Calculated properties

At the DFT (LDA) level, HgSiF6 in No. 123 shows a volume per atom of 17.4 Å^3/atom. According to DFT (r2SCAN), WTiSi4 in No. 38 (ε_biax = -3.6% in the (001) plane, all other strains zero) has an electronic density of states near the Fermi level (within about 0.2 eV) of 0.520 states/eV per atom and a mean biaxial stress (tension positive) of -16.35 GPa. According to PET-OMat-S (machine-learned potential), Li4SrCTe in No. 160 (at a pressure of 9 GPa) has a min. optical phonon freq. at Γ (imag. as negative) of 89.16 cm-1. According to optB88-vdW, PbSn4Se5 in I4/mmm (+1.6% biaxial strain in the (001) plane) has a volume per atom of 30.0 Å^3/atom. At the optB88-vdW level, Mo3TaS8 in No. 187 shows an electronic density of states near the Fermi level (within about 0.4 eV) of 0.177 states/eV per atom. At the revTPSS level, a sheet of WMoTe4 (+2.4% biaxial strain in its plane) shows an ionization potential (IP) of 4.96 eV. At the MACE-MPA-0 (machine-learned potential) level, ordered Sn0.25Ge0.25Si0.5O2 in No. 6 (at a pressure of 7.5 GPa) shows a volume per atom of 9.3 Å^3/atom. According to PBEsol+D3, KCuH2O2 in C2 has a CBM effective mass of 0.88 m_e. According to DFT (LDA), CaTlCl3 in No. 221 has a Voigt–Reuss–Hill shear modulus of 13.71 GPa, a VRH-averaged elastic modulus E of 36.40 GPa, an elastic constant C11 of 81.46 GPa, an elastic constant C12 of 11.95 GPa and an elastic constant C44 of 6.49 GPa. According to DFT (PBEsol), ordered PbZr0.5Ti0.5O3 in No. 160 ((0001) plane strained biaxially by -1.6%) has a unit-cell parameter a of 5.616 Å, a cell length c of 14.36 Å, a volumetric mass density of 8.252 g/cm^3, a mean NN distance of 2.053 Å, a smallest first-neighbour distance of oxygen of 1.885 Å and a distance from O to its farthest first-shell neighbor of 2.040 Å. At the DFT (LDA) level, tetragonal FeTe in No. 129 shows a min. optical phonon freq. at Γ (imag. as negative) of 92.19 cm-1. At the PBE+U level, FeCuRbF5 in No. 74 shows a formation enthalpy of -2.46 eV per atom. At the DFT (LDA) level, VTi3O8 in No. 115 (+1.5% uniaxial deformation along [001]) shows a largest local magnetic moment (spin contribution) of 1.025 μB. According to DFT (PBE), NbO2 in No. 61 ((001) plane strained biaxially by -1%) has a distance from O to its farthest first-shell neighbor of 2.203 Å and an ε⊥ (normal to the (001) plane) of 0.796 %. When unstrained BaTiO3 (P4mm) is measured, the smallest direct gap is 3.05 eV (298 K, optical absorption). At the hybrid DFT (HSE06) level, tetragonal BaTiO3 in P4mm (+1% uniaxial strain along [001]) shows a calculated minimum direct band gap of 3.737 eV. At the MACE-MPA-0 (machine-learned potential) level, AlGa2P3 in No. 119 (-0.5% uniaxial deformation along [100]) shows a strain energy of 0.189 meV atom⁻¹ and a uniaxial stress σ (positive in tension) of -0.580 GPa.